Crystal, Symmetry, System, Theory, Remark, Result
adsorbed N₂ on a fluorinated monoclinic HfO₂ (1̄11) surface carrying 18.3 F atoms per nm², -, "non-dissociative adsorption, θ = 0.76 nm⁻²", r2SCAN+rVV10, "not checked against measurements; the surface is metastable, as it has a lower form", ΔE_ads (negative means binding) -0.22 eV
"TiN(111) capped by 1 ML O in the next-layer N positions, with one in three O bearing H", -, "reaction Mo(CO)6 → Mo(CO)5* + CO, surface cell area 0.93 nm²", RPBE//r2SCAN+rVV10, r2SCAN+rVV10 missed its lab check on barriers; the saddle may be that of another motion, Ea from the adsorbed state 1.72 eV; ETS relative to the separated reactants 1.74 eV
the gas-phase reaction BF(OH)2 → B(OH)2 + F, -, -, a collision-limit estimate on CCSD(T)//PBE0-D3(BJ), not checked against measurements, "maximum possible log10 k∞ at 200 °C, k∞ in s⁻¹ -60.3; maximum possible log10 k∞ at 300 °C, k∞ in s⁻¹ -46.8; maximum possible log10 k∞ at 400 °C, k∞ in s⁻¹ -37.3"
gas-phase dissociative ionization e⁻ + SnMe3F → SnMe3 + F⁺ + 2 e⁻, -, -, ωB97M-V//ωB97X-D3(BJ), not checked against measurements, thermodynamic energy threshold E_thr at 0 K 22.77 eV
c-Si, -, "B_Si–Crᵢ, charge +1, spin 2, about Cs symmetry, nucleus: Si with 4 Si at 2.35 to 2.46 Å and 1 Cr at 2.47 Å, 2.47 Å from the atom with the most spin, mean of 2 alike", HSE, -, atomic spin population (Voronoi partitioning) 0.052 electrons; net s-electron spin within the atom's projector augmented-wave sphere -0.004 electrons; p-orbital spin population in the atom's PAW sphere 0.002 electrons; d-orbital spin population in the atom's PAW sphere 0.008 electrons
sinoite (Si₂N₂O), -, "C_N–C_N, charge +1, spin 1/2, about C1 symmetry, nucleus: Si with 1 O at 1.62 Å, 2 N at 1.71 to 1.72 Å and 1 C at 1.83 Å, 1.83 Å from the atom with the most spin", HSE, this charge is never the stable one, atomic spin population (Voronoi partitioning) 0.010 electrons; net s-electron spin within the atom's projector augmented-wave sphere -0.003 electrons; p-orbital spin population in the atom's PAW sphere -0.005 electrons; d-orbital spin population in the atom's PAW sphere 0.006 electrons
a-InGaZnO₄ obtained at a quenching rate of 3 K ps⁻¹, -, "In atom (with a share of the trapped electrons; neighbours O at 2.09, 2.09 and 2.15 Å; nearest metal Ga at 2.62 Å; 3.93 Å from the defect) at interstitial H (charge -1; as a hydroxyl; nearest metals Ga at 2.2 Å, In at 2.5 Å, Zn at 2.6 Å, Ga at 2.7 Å and Ga at 2.8 Å)", HSE06 ΔSCF on r2SCAN geometries, "not checked against measurements; a learned potential made the glass; it may ionize in a larger cell; metals trap two of the electrons, and in HSE06 such forms are almost never as stable as charge +1; includes a lasting rearrangement of the glass; without the cell's charged background, about 0.2 eV higher per unit of positive charge", In 3d BE shift vs. mean In BE of the defect-free film -0.78 eV
"Ru(0001), with a full layer of H in fcc hollows", -, "F atom (bonded to 3 Ru of the surface; accepting an H bond from F) of reacted F2 (split into HF (with H from the slab, with no bond to the surface) and F (on Ru)), coverage 0.99 per nm²", r2SCAN ΔSCF on r2SCAN+rVV10 geometries, "its lab check passed, but had no case like this; other products may be lower", F 1s XPS peak position on a Fermi-referenced binding-energy scale calibrated with one measured line 683.19 eV
a-Si₃N₄ with 4.3 NH₂/nm² and 4.3 NH/nm², -, "reaction [C2H3O2]* + MoF6 → F* + [C2H3O2]MoF5 at a full inhibitor layer of acetic acid (bound by AcOH + NH2* → C2H3O2* + NH3; 4.3 per nm²), surface cell area 1.16 nm²", r2SCAN+rVV10, not checked against measurements; its edge-sharing tetrahedra may be unusually reactive; one patch of a glass that a learned potential made; the slab has a lower form, "ΔE, separated reactants → adsorbed products -0.80 eV; reaction energy from the separated reactants to the separated products -0.21 eV"
Hf(NH₂)Cl₃(ads) → HfCl₃(ads) + NH₂(ads) on mixed-terminated (Hf/N) HfN(100), -, -, rev-vdW-DF2, the program warned about an electronic state, "Hf-N separation at the saddle point for the dissociating bond 3.26 Å; rigid-slab imaginary frequency at the first-order saddle point, given as a positive number 126 cm-1; q_ads(TS), net Bader charge -1.15 e; zero-point energy correction to the forward activation energy -0.02 eV"
pristine Mo(110), -, "reaction Ru(tmm)(CO)3 → Ru(tmm)(CO)2* + CO* (Ru(tmm)(CO)3 = tricarbonyl(trimethylenemethane)ruthenium), surface cell area 1.12 nm²", r2SCAN+rVV10, this method missed its lab check on barriers; a lower path may exist; the adsorbed molecule has a nearly broken bond, Ea from the adsorbed state 0.38 eV
V₈O, "P4₂/mnm, #136", -, rev-vdW-DF2, not checked against measurements; open d shells are described poorly without a U, Gibbs free energy of formation at 200 °C from solid V and O₂ gas at 1 bar (harmonic approximation) -0.440 eV atom⁻¹; Gibbs free energy of formation at 300 °C from solid V and O₂ gas at 1 bar (harmonic approximation) -0.423 eV atom⁻¹; Gibbs free energy of formation at 400 °C from solid V and O₂ gas at 1 bar (harmonic approximation) -0.407 eV atom⁻¹